DFT results

[DFT (PBEsol)] Li2FeCoO4 [Imm2] (remark: doubtful): energy of mixing from LiCoO2 and LiFeO2 in the P63/mmc structure = -29.40 meV/atom